First-principles data

[rev-vdW-DF2] orthorhombic MgO2Sn in Imma, No. 74, +1% biaxial strain parallel to (001): E_strained − E_unstrained = 1.783 meV/atom, average in-plane stress (tensile positive) = 1.774 GPa
[PET-OMat-S (machine-learned potential)] BrGe2P, ultrathin sheet, uniaxial Δa/a0 = -2.4%, with a the shortest lattice vector: E_strained − E_unstrained = 3.076 meV/atom, uniaxial membrane stress (negative in compression) = -1.926 N/m
[LDA] orthorhombic Ge6Si5Sn in Pmm2, No. 25, uniaxial [010] strain of -1.5%: E_strained − E_unstrained = 2.263 meV/atom, uniaxial stress σ (positive in tension) = -2.265 GPa
[PBE+D3(BJ)] monoclinic Cl8HfTi in P2, No. 3, uniaxial [001] strain of +3%: E_strained − E_unstrained = 0.830 meV/atom, uniaxial stress σ (positive in tension) = 0.321 GPa
[PBEsol] tetragonal Mg4SSeTe2 in P-42m, No. 111, +1% (001) biaxial strain, out-of-plane dimension fixed: E_strained − E_unstrained = 1.597 meV/atom, average in-plane stress (tensile positive) = 0.906 GPa
[PET-OMat-S (machine-learned potential)] trigonal Al3As2Sb in P3m1, No. 156, +1.5% (10-10) biaxial strain, out-of-plane dimension fixed: E_strained − E_unstrained = 5.135 meV/atom, average in-plane stress (tensile positive) = 2.058 GPa
[PBE+D3] rhombohedral AgBrClNa in R3m, No. 160, +3% biaxial strain parallel to (0001): E_strained − E_unstrained = 4.392 meV/atom, average in-plane stress (tensile positive) = 0.953 GPa
[rigid-ion Morse (force field)] rutile GeO2 in P42/mnm, No. 136, +1% biaxial strain parallel to (001): E_strained − E_unstrained = 2.813 meV/atom, average in-plane stress (tensile positive) = 4.690 GPa
[PET-OMat-S+D3(BJ) (machine-learned potential)] trigonal In2S3 in P-3m1, No. 164, +1% biaxial strain parallel to (0001): E_strained − E_unstrained = 1.899 meV/atom, average in-plane stress (tensile positive) = 1.353 GPa
[MACE-MPA-0 (machine-learned potential)] PtCoOSe in R3m, +1.5% uniaxial strain along [1-100] (remark: doubtful: it relaxed to a cell whose proportions differ from the given one's by over 8%): E_strained − E_unstrained = -0.156 meV/atom, uniaxial stress σ (positive in tension) = -0.183 GPa
[PBEsol] rhombohedral Al4C3 in R-3m, -2% uniaxial strain along [0001]: E_strained − E_unstrained = 5.268 meV/atom, uniaxial stress σ (positive in tension) = -7.466 GPa
[rigid-ion Morse (force field)] karrooite (MgO5Ti2), +3% biaxial strain parallel to (001): E_strained − E_unstrained = 20.82 meV/atom, average in-plane stress (tensile positive) = 9.042 GPa
[PBE] rock-salt SrS in Fm-3m, +1.2% biaxial strain in the (110) plane: E_strained − E_unstrained = 2.283 meV/atom, average in-plane stress (tensile positive) = 1.156 GPa
[PBE] alpha-AlNaO2 in R-3m, No. 166, +1% [1-100] uniaxial strain, lateral dimensions fixed: E_strained − E_unstrained = 0.817 meV/atom, uniaxial stress σ (positive in tension) = 3.009 GPa
[optB88-vdW] InGa3Se2S2 in P3m1, -0.75% biaxial strain in the (0001) plane: E_strained − E_unstrained = 0.932 meV/atom, average in-plane stress (tensile positive) = -0.820 GPa
[CHGNet 0.3.0 (machine-learned potential)] Mn2NiO3 in P-3m1, -2.4% uniaxial strain along [0001]: E_strained − E_unstrained = 1.926 meV/atom, uniaxial stress σ (positive in tension) = -2.387 GPa